compound, system, functional, remark, log10 of the rate constant from the adsorbed state in s⁻¹ at 250 °C
non-crystalline SiO2 with 4.1 surface OH groups per square nanometer, "reaction triazole → C2H2N3* + H* (by N-H scission, opening one of the surface's Si-O bonds; triazole = 1,2,4-triazole), 10 Pa gas pressure, 1.45 nm² cell", transition-state theory on rev-vdW-DF2//r2SCAN+rVV10, this method missed its lab check on sticking probabilities; one patch of a glass that a learned potential made; the slab has a lower form; with estimated vibrations, -3.1